Crystal & Space group & Case & Functional & Remark & Result \\
\hline
KNb₄O₆ & P4/mmm & geometry optimized at the r²SCAN level & r²SCAN + spin-orbit coupling & - & resistivity–mean free path product for transport along a, constant-λ approximation 20.3 ×10⁻¹⁶ Ω m²; ρλ along the c axis at constant λ 19.7 ×10⁻¹⁶ Ω m²; product of bulk resistivity and electron mean free path ρ0λ (constant λ, conductivity averaged over directions) 20.1 ×10⁻¹⁶ Ω m² \\
wurtzite Al₀.₇₅Sc₀.₂₅N doped with 12.5% Lu on the cation sites & - & fully relaxed Al₃₀Sc₁₂Lu₆N₄₈ supercell, one special quasi-random structure & DFT (LDA) & the same calculation in r2SCAN+rVV10 missed its lab check & ε∞,⊥ 5.49; ε∞ (E ∥ c) 5.81 \\
baddeleyite-type HfO₂ & - & molybdenum replacing hafnium, charge -2, spin 1, about C1 symmetry, nucleus: Mo with 6 O at 2.06 to 2.36 Å, part of the defect and with the most spin & DD-PBE0 on HSE06 geometries & transition-metal guests' couplings missed their lab check; this charge is never the stable one; the orbital term is left out, and may be large & isotropic ⁹⁵Mo hyperfine coupling a 109 MHz; axial ⁹⁵Mo hyperfine coupling b (A∥ = a + 2b) -12.4 MHz \\
a-InGaZnO₄ (low density, 5.53 g/cc) & - & O atom (bonded to 3 In and 1 Zn; to 3 In without the defect; 3.51 Å from the defect) at interstitial H (charge +1; as a hydroxyl; nearest metals Zn at 2.6 Å, In at 2.7 Å, In at 2.8 Å, Ga at 3.2 Å and Ga at 3.2 Å) & HSE06 on r²SCAN geometries & such values missed their lab check; a learned potential made the glass; includes a lasting rearrangement of the glass & oxygen-17 quadrupolar coupling C_Q 2.13 MHz \\
bare RuAl(110) & - & Br atom (in Br3Ti; bonded to Ti, and to Ru of the surface; one of 3 alike) of reacted TiBr4 (split into Br3Ti (on Al and Ru) and Br (on Ru)), coverage 1.00 per nm² & RPBE ΔSCF on r²SCAN+rVV10 geometries & not checked against measurements; other products may be lower & Br 3d5/2 core-electron binding energy shift (ΔCEBE) relative to Br bound to Ti in an isolated TiBr₄ molecule once the adsorbate-free substrate's work function is added -2.19 eV \\
unsupported ultrathin film of rutile-phase SnO₂ (P42/mnm) consisting of 4 cation planes parallel to (110) & - & 2×1 cell, with 2 × (O replaced by 2 F) on each face per 43 Å² cell & r²SCAN+rVV10 & not checked against measurements & effective coordination number (ECN) in cation layer 1 from the surface, top and bottom averaged 5.8; effective coordination number (ECN) in cation layer 2 from the surface, top and bottom averaged 6.0 \\
amorphous InZnO_x (In/Zn = 1/5) & - & Zn atom (bonded to 3 O; 2.44 Å from the defect) at interstitial H (charge -1; as a hydroxyl; nearest metals Zn at 2.3 Å, Zn at 2.4 Å, Zn at 2.4 Å, Zn at 2.5 Å and In at 2.8 Å) & LAK on r²SCAN geometries & such values missed their lab check; a learned potential made the glass; it may ionize in a larger cell; metals trap two of the electrons, and in HSE06 such forms are almost never as stable as charge +1 & C_Q(⁶⁷Zn) 47.7 MHz \\
gas-phase dissociative electron attachment e⁻ + ZnMe(hfac) → Zn(hfac) + CH3⁻ & - & hfac: hexafluoroacetylacetonato & B2GP-PLYP-D3(BJ)//ωB97X-D3(BJ) & not checked against measurements & thermochemical threshold at 0 K 3.14 eV \\
bare GaAs(110) & - & band of the Hf-Cl stretch of Cl bonded to Hf (the lower in wavenumber of 2 such; 2 modes per cell) at the reacting site after the step HfCl4 → HfCl3* + Cl*, 1.4 nm² surface cell & rev-vdW-DF2 & the product may have lower forms & average bond length for the stretching mode 2.332 Å \\
hydroxylated wurtzite ZnO(0001) (5.6 bridging OH/nm²) & - & Cl atom (in Cl3Si; bonded to Si; one of 3 alike) of reacted SiCl4 (split into Cl3Si (on O) and Cl (on Zn)), adsorption density 0.92 nm⁻² & PBEsol ΔSCF on r²SCAN+rVV10 geometries & its lab check passed, but had no case like this; the slab has an unscreened polarization field; the slab's own field lowers the top's lines by roughly 0.2 eV against the substrate's; other products may be lower & Cl 2p3/2 core ionization energy (relative to the vacuum level of the surface with no adsorbate, calibrated using one experimental peak) 203.54 eV \\
C49 HfSi2 & Cmcm & - & RPBE//rev-vdW-DF2 & - & heat of formation at 298 K from harmonic phonons -0.530 eV atom⁻¹ \\
4H-SiC & P63mc & interstitial O, in the lowest form on its migration path & DFT-PBEsol & a rival form or path lies close; not checked against measurements & relaxation volume of the defect with charge 0 9.8 Å^3 \\
gas-phase reaction GeF4(OMe2) → GeF4 + Me2O & - & - & ωB97M-V//PBE0-D3(BJ) & not checked against measurements & bond dissociation enthalpy (BDE) at 298 K 45.4 kJ/mol; Gibbs free energy change of the reaction at 298 K and 1 bar 2 kJ/mol; Gibbs free energy change of the reaction at 500 K and 1 bar -28 kJ/mol; Gibbs free energy change of the reaction at 700 K and 1 bar -58 kJ/mol \\
one palladium atom on an unsupported hexagonal BN monolayer with a 21.8° tilt boundary of five- and seven-membered rings, with B-B bonds & - & deposited from above, final relaxed position & r²SCAN+rVV10 & - & net Bader charge of Pd -0.29 e; local magnetic moment on the Pd atom from Hirshfeld partitioning 0.00 μB; M_tot 0 μB; shortest Pd-B distance 2.03 Å \\
Ir_i in amorphous SiO₂ & - & total charge 0, sample mean over the set of cells & DFT-r2SCAN & a learned potential made the glass & Q_Bader(Ir) at the saddle point of the migration path -0.04 e; net spin moment at the transition state of migration 1 μB; nearest-neighbor distance of Ir at the transition state of migration 2.10 Å; strain energy of the glass at the transition state of migration 1.94 eV \\
YPdZn & P6̄2m & geometry optimized at the r²SCAN level & HSE06 + Boltzmann transport with a constant mean free path & the same calculation in r2SCAN missed its lab check; a component's sign depends on the scattering that is assumed; so anisotropic that a polycrystal's value can lie far from the mean & low-field Hall coefficient R0 for H ∥ a at T = 295 K -1.85 ×10⁻¹⁰ m³/C; initial slope dρ_H/dB of the ordinary Hall resistivity at 295 K for B ∥ c (negative if electron-like) -0.384 ×10⁻¹⁰ m³/C; ordinary RH at 295 K (low-field limit, directional average, negative if electron-like) -1.36 ×10⁻¹⁰ m³/C \\